Computed values

| crystal | space group | system | functional | remark | result |
|---|---|---|---|---|---|
| Al2SiTe | Pna21 | temperature: 300 | r2SCAN | - | lattice thermal conductivity along the most conductive direction at 300 K (BTE, r2SCAN) 12.53 W m-1 K-1; mean κ_lat at 300 K with no phonon–isotope scattering (r2SCAN phonon BTE) 12.26 W m-1 K-1; fractional four-phonon contribution to the inverse lifetime of heat-carrying phonons at 300 K from Boltzmann transport theory at the r2SCAN level 6.5 %; phonon mean-free-path at a normalised accumulated thermal conductivity of 0.5 at 300 K (Peierls–Boltzmann equation, r²SCAN) 166.0 nm; lattice thermal conductivity along the a axis at 300 K from the Boltzmann transport equation with r2SCAN 11.26 W m-1 K-1; lattice thermal conductivity along the b axis at 300 K (BTE, r2SCAN) 12.53 W m-1 K-1 |
| Cu2ZnSiSe2S2 | P1 | temperature: 300 | r2SCAN | - | lattice thermal conductivity along the most conductive direction at 300 K (BTE, r2SCAN) 5.19 W m-1 K-1; mean κ_lat at 300 K with no phonon–isotope scattering (r2SCAN phonon BTE) 5.06 W m-1 K-1; fractional four-phonon contribution to the inverse lifetime of heat-carrying phonons at 300 K from Boltzmann transport theory at the r2SCAN level 9.9 %; phonon mean-free-path at a normalised accumulated thermal conductivity of 0.5 at 300 K (Peierls–Boltzmann equation, r²SCAN) 135.7 nm; lattice thermal conductivity along the a axis at 300 K from the Boltzmann transport equation with r2SCAN 4.93 W m-1 K-1; lattice thermal conductivity along the b axis at 300 K (BTE, r2SCAN) 5.01 W m-1 K-1 |
| Sr3P2 | I-42d | - | r²SCAN+rVV10 | - | lattice thermal conductivity along the most conductive direction at 300 K (BTE, r2SCAN) 1.39 W m-1 K-1 |
| Ga2AlAs3 | I-4m2 | - | r²SCAN+rVV10 | - | lattice thermal conductivity along the most conductive direction at 300 K (BTE, r2SCAN) 39.72 W m-1 K-1 |
| BiRhS | P213 | - | r²SCAN+rVV10 | - | lattice thermal conductivity along the most conductive direction at 300 K (BTE, r2SCAN) 29.06 W m-1 K-1 |
| Ga2Sn2Se5 | Pna21 | - | r2SCAN | - | lattice thermal conductivity along the most conductive direction at 300 K (BTE, r2SCAN) 1.13 W m-1 K-1 |
| BaZnO2 | P3121 | - | r2SCAN | - | lattice thermal conductivity along the most conductive direction at 300 K (BTE, r2SCAN) 3.16 W m-1 K-1 |
| PbFCl-type SrClF | - | - | r2SCAN | - | lattice thermal conductivity along the most conductive direction at 300 K (BTE, r2SCAN) 3.87 W m-1 K-1 |
| δ-Lu6UO12 | - | - | r2SCAN | - | lattice thermal conductivity along the most conductive direction at 300 K (BTE, r2SCAN) 6.28 W m-1 K-1 |
| CaMg5O6 | C2/m | temperature: 300 | r2SCAN | - | lattice thermal conductivity along the most conductive direction at 300 K (BTE, r2SCAN) 15.32 W m-1 K-1; mean κ_lat at 300 K with no phonon–isotope scattering (r2SCAN phonon BTE) 14.61 W m-1 K-1; fractional four-phonon contribution to the inverse lifetime of heat-carrying phonons at 300 K from Boltzmann transport theory at the r2SCAN level 8.5 %; phonon mean-free-path at a normalised accumulated thermal conductivity of 0.5 at 300 K (Peierls–Boltzmann equation, r²SCAN) 38.9 nm; lattice thermal conductivity along the a axis at 300 K from the Boltzmann transport equation with r2SCAN 14.54 W m-1 K-1; lattice thermal conductivity along the b axis at 300 K (BTE, r2SCAN) 12.99 W m-1 K-1 |
| Ni2SbTe | P-6m2 | temperature: 300 | r2SCAN | without scattering by electrons; metallic, and in good metals electrons carry most of the heat; the lattice part leaves out scattering by electrons, so may be too high | lattice thermal conductivity along the most conductive direction at 300 K (BTE, r2SCAN) 3.63 W m-1 K-1; mean κ_lat at 300 K with no phonon–isotope scattering (r2SCAN phonon BTE) 3.59 W m-1 K-1; lattice thermal conductivity along the a axis at 300 K from the Boltzmann transport equation with r2SCAN 3.63 W m-1 K-1; lattice thermal conductivity along the b axis at 300 K (BTE, r2SCAN) 3.63 W m-1 K-1; lattice thermal conductivity along [001] at 300 K obtained by solving the BTE with r2SCAN force constants 3.40 W m-1 K-1 |
| InO | I4/mmm | - | r²SCAN+rVV10 | - | lattice thermal conductivity along the most conductive direction at 300 K (BTE, r2SCAN) 26.11 W m-1 K-1 |